Task: estimate the r²SCAN result for an O atom (bonded to 1 In, 1 Ga and 2 Zn; 3.16 Å from the defect) at an O vacancy with two H 3.6 and 3.9 Å away (charge +2; as one H on metal and a hydroxyl; the missing O was bonded to 1 In and 3 Zn; the metals nearest to the vacant site are Zn at 1.7 Å, Zn at 2.2 Å, Zn at 2.2 Å, In at 2.5 Å and Zn at 3.0 Å) in non-crystalline In–Ga–Zn oxide with [In]:[Ga]:[Zn] = 2:1:3 (remark: such values missed their lab check; a learned potential made the glass).
Answer: C_Q(¹⁷O) 2.09 MHz and electric field gradient asymmetry parameter 0.36

Q: What does HSE06 on r²SCAN geometries give for an O atom (bonded to 3 Ga; 3.46 Å from the defect) at interstitial H (charge +1; as a hydroxyl; nearest metals Ga at 2.4 Å, Ga at 2.5 Å, Ga at 2.5 Å, Zn at 3.0 Å and Ga at 3.1 Å) in amorphous Ga-Zn mixed oxide with a molar Ga-to-Zn ratio of 5:1 (remark: such values missed their lab check; a learned potential made the glass)?
A: The C_Q(¹⁷O) is 6.53 MHz.

Q: What does HSE06 on r²SCAN geometries give for an O atom (neighbours Ga at 1.95 Å (which has 4 O), Zn at 2.09 Å (5 O), In at 2.20 Å (5 O), In at 2.23 Å (6 O); 2.53 Å from the defect) at an O vacancy holding one H (charge +1; as H on metal; the missing O was bonded to 1 In, 1 Ga and 1 Zn; nearest metals Ga at 1.8 Å, In at 2.1 Å, Zn at 2.3 Å, Ga at 3.1 Å and In at 3.7 Å) in amorphous In-Ga-Zn oxide (In:Ga:Zn = 3:2:1) (remark: such values missed their lab check; a learned potential made the glass)?
A: The C_Q(¹⁷O) is 2.76 MHz and the electric field gradient asymmetry parameter is 0.61.

Task: estimate the HSE06 on r²SCAN geometries result for an O atom (bonded to 4 Ga; 3.90 Å from the defect) at an O vacancy (charge +2; the missing O was bonded to 4 Ga; nearest metals Ga at 2.1 Å, Ga at 2.2 Å, Ga at 2.3 Å, Ga at 2.5 Å and Ga at 3.4 Å) in amorphous Ga₂O₃ (remark: such values missed their lab check; a learned potential made the glass).
Answer: C_Q(¹⁷O) 3.65 MHz

Q: What does r²SCAN give for an O atom (bonded to 2 In and 1 Ga; 2.99 Å from the defect) at an O vacancy holding one H (charge +1; as H on metal; the missing O was bonded to 2 Ga and 1 Zn; nearest metals Ga at 1.8 Å, Zn at 1.9 Å, Ga at 2.8 Å, Ga at 3.2 Å and In at 3.5 Å) in non-crystalline In–Ga–Zn oxide with [In]:[Ga]:[Zn] = 10:1:1 (remark: such values missed their lab check; a learned potential made the glass)?
A: The C_Q(¹⁷O) is 4.17 MHz and the electric field gradient asymmetry parameter is 0.62.

Q: What does HSE06 on r²SCAN geometries give for an O atom (bonded to 3 Ga; 2.76 Å from the defect) at interstitial H (charge -1; as H on metal; nearest metals In at 1.8 Å, In at 2.1 Å, In at 3.1 Å, Ga at 3.3 Å and Ga at 3.3 Å) in amorphous In-Ga mixed oxide with a molar In-to-Ga ratio of 1:1 (remark: such values missed their lab check; a learned potential made the glass; usually not the lowest form at this charge; includes a lasting rearrangement of the glass)?
A: The C_Q(¹⁷O) is 6.16 MHz.

Task: estimate the HSE06 on r²SCAN geometries result for an O atom (bonded to 4 In; 3.89 Å from the defect) at an O vacancy (charge +2; the missing O was bonded to 3 In and 1 Ga; nearest metals In at 2.2 Å, Ga at 2.2 Å, In at 2.3 Å, In at 2.5 Å and In at 3.3 Å) in amorphous In-Ga mixed oxide with a molar In-to-Ga ratio of 3:1 (remark: such values missed their lab check; a learned potential made the glass; the structure isn't a minimum in HSE06).
Answer: C_Q(¹⁷O) -1.58 MHz

Task: estimate the LAK on r²SCAN geometries result for an O atom (bonded to 2 In and 2 Zn; 2.74 Å from the defect) at an O vacancy holding one H (charge -1; as H on metal; the missing O was bonded to 3 In and 1 Zn; nearest metals Zn at 2.1 Å, In at 2.3 Å, In at 2.5 Å, In at 2.5 Å and In at 2.8 Å) in low-density amorphous InGaZnO₄ (5.53 g/cm³) (remark: such values missed their lab check; a learned potential made the glass; it may ionize in a larger cell; metals trap two of the electrons, and in HSE06 such forms are almost never as stable as charge +1; the sign means little, as η is near 1).
Answer: C_Q(¹⁷O) 1.13 MHz

Q: What does r²SCAN give for an O atom (bonded to 1 In and 2 Zn at 1.82 to 2.14 Å) in non-crystalline In–Ga–Zn oxide with [In]:[Ga]:[Zn] = 1:1:2 (defect-free quenched configuration #8) (remark: such values missed their lab check; a learned potential made the glass)?
A: The C_Q(¹⁷O) is 3.82 MHz and the electric field gradient asymmetry parameter is 0.34.

Q: What does HSE06 on r²SCAN geometries give for an O atom (bonded to 2 In, 1 Ga and 1 Zn; 2.70 Å from the defect) at an O vacancy (charge +2; the missing O was bonded to 2 Ga and 1 Zn; nearest metals Ga at 1.8 Å, Zn at 1.9 Å, Ga at 2.7 Å, Ga at 2.7 Å and Ga at 3.4 Å) in non-crystalline In–Ga–Zn oxide with [In]:[Ga]:[Zn] = 2:1:1 (remark: such values missed their lab check; a learned potential made the glass)?
A: The C_Q(¹⁷O) is 3.17 MHz.

Task: estimate the r²SCAN result for an O atom (bonded to 1 In and 3 Zn; 3.97 Å from the defect) at an O vacancy holding one H (charge -1; as H on metal; the missing O was bonded to 2 In and 1 Zn; nearest metals In at 1.7 Å, Zn at 1.8 Å, In at 2.6 Å, Zn at 2.8 Å and In at 3.0 Å) in amorphous In-Zn mixed oxide with a molar In-to-Zn ratio of 1:5 (remark: such values missed their lab check; a learned potential made the glass; it may ionize in a larger cell; metals trap two of the electrons, and in HSE06 such forms are almost never as stable as charge +1).
Answer: C_Q(¹⁷O) 2.48 MHz and electric field gradient asymmetry parameter 0.62

Task: estimate the HSE06 on r²SCAN geometries result for an O atom (bonded to 3 In and 1 Zn at 1.98 to 2.32 Å) in amorphous In-Zn mixed oxide with a molar In-to-Zn ratio of 5:1 (defect-free quenched configuration #5) (remark: such values missed their lab check; a learned potential made the glass).
Answer: C_Q(¹⁷O) 1.98 MHz